Formula, Space group, Case, Method, Remark, Result
hexagonal gallium(III) nitride, -, "sulfur–cadmium complex (SN–CdGa), charge +1, spin 1/2, about C1 symmetry, nucleus: Ga with 4 N at 1.93 to 1.95 Å, 1.95 Å from the atom with the most spin, the higher in isotropic coupling's size of 2 such", hybrid DFT (HSE06), -, quadrupole coupling eQVzz/h of ⁶⁹Ga 12.2 MHz; field-gradient asymmetry η 0.61; net spin on the atom (in its Voronoi cell) -0.007 electrons; net s spin on the atom (in its PAW sphere) -0.005 electrons; net p spin on the atom (in its PAW sphere) -0.008 electrons; net d spin on the atom (in its PAW sphere) 0.008 electrons
beta-gallium(III) oxide, C2/m, "vacancy–sulfur complex (VGa–SO), charge 0, spin 1/2, on the Ga site with 4 O at a mean 1.84 Å and the O site with 3 Ga at a mean 1.87 Å, about C1 symmetry, nucleus: Ga with 6 O at 1.95 to 2.13 Å, 3.43 Å from the atom with the most spin", PBEsol on HSE06 geometries, "a lower, rearranged state exists", quadrupole coupling eQVzz/h of ⁶⁹Ga -17.3 MHz; net spin on the atom (in its Voronoi cell) -0.002 electrons